Calculated properties

thermal atomic layer deposition of Cu on Cu(111) using Cu(hfac)2 followed by N₂H₄, doses: 10 Pa for 2 s then 100 Pa for 10 s, with 5 s purges, hfac: hexafluoroacetylacetonate by a mean-field microkinetic model on rev-vdW-DF2 (worse than guessing on published processes) (remark: this model missed its lab check; the precursor already loosens a ligand as it lands; the model has no sink for the precursor's carbon, so any that stays limits growth; no growth of Cu, with solid C favoured; that may be false, as this functional puts deposition too far uphill; a gap in growth may be false, as a full layer can jam in the model) => net Cu growth per cycle (300 °C) 0.0050 atoms/nm²